DFT results

Au<sub>2</sub>CoLa<sub>6</sub>Pt (space group P2<sub>1</sub>/c, No. 14) | r2SCAN meta-GGA | plasma frequency: 1.80 eV | rms Fermi velocity: 1.89 ×10⁵ m/s | resistivity times mean free path: 30.9 ×10⁻¹⁶ Ω m² | lowest plasma frequency: 1.67 eV | highest plasma frequency: 2.00 eV | resistivity times mean free path along best axis: 26.2 ×10⁻¹⁶ Ω m²
C$_4$O$_8$N$_8$Cl$_4$ (space group #14) | r²SCAN+rVV10 | energy above hull: 821 meV/atom | cohesive energy: 3.97 eV/atom | density: 2.16 g/cm³
LaCoNi$_2$ (space group #166) | r2SCAN meta-GGA | electrons per atom (filled shells, La 5d): 2.3 | band centre from the Fermi level (filled shells, La 5d): -2.49 eV | electrons per atom (filled shells, La 4f): 0.2 | band centre from the Fermi level (filled shells, La 4f): -1.94 eV | electrons per atom (filled shells, Co 3d): 7.6 | band centre from the Fermi level (filled shells, Co 3d): -2.95 eV
Ce$_2$O$_2$BrCl (space group #99) | r²SCAN+U | energy above hull: 5 meV/atom | density: 5.85 g/cm³
FeSbO$_2$Cl (space group #1) | r²SCAN+U+rVV10 | energy above hull: 28 meV/atom | density: 5.08 g/cm³ | formation energy with spin-orbit coupling: -1.405 eV/atom
BaAg$_2$SnGe (space group #129) | r2SCAN meta-GGA | plasma frequency: 4.85 eV | rms Fermi velocity: 7.13 ×10⁵ m/s | resistivity times mean free path: 15.4 ×10⁻¹⁶ Ω m² | lowest plasma frequency: 3.94 eV | highest plasma frequency: 5.24 eV | resistivity times mean free path along best axis: 13.1 ×10⁻¹⁶ Ω m²
ZrTi7Co5 (space group Imm2) | r2SCAN meta-GGA | states at the Fermi level per eV per atom of its element (Zr 4d): 1.03 | states at the Fermi level per eV per atom of its element (Ti 3d): 1.10 | states at the Fermi level per eV per atom of its element (Co 3d): 0.62
Hg$_2$TaF$_6$ (space group #65) | r²SCAN+rVV10 | interband ε2 (0.5 eV): 0.00 | interband ε2 (0.75 eV): 0.00 | interband ε2 (1 eV): 0.00 | interband ε2 (1.25 eV): 0.00 | interband ε2 (1.5 eV): 0.00 | interband ε2 (2 eV): 0.00